Formula  System  Theory  Remark  Association energy (> 0 is attractive) for Ba_Hf⁻² + W_Hf⁻¹ ⇌ (Ba_Hf–W_Hf)⁻³ [eV]
m-HfO2  defect pair of a Ba-on-Hf substitution and a W-on-Hf substitution (Ba_Hf–W_Hf)  PBE0  some electrons of Ba_Hf–W_Hf(-3) may be the host's own  -0.38